First-principles data

- the gas-phase dissociative ionization e⁻ + ReF3 → ReF2 + F⁺ + 2 e⁻: r2SCAN-D4//ωB97X-D3(BJ) (remark: not checked against measurements) 0 K thermochemical limit for the reaction 22.42 eV
- monoclinic hafnium oxide, F interstitial defect paired with a H interstitial defect, charge -1, spin 1/2, about C1 symmetry, nucleus: Hf with 7 O at 2.08 to 2.27 Å and 1 H at 2.42 Å, with the most spin: r2SCAN on HSE06 geometries (remark: this charge is never the stable one) Voronoi atomic spin population ρ 0.301 electrons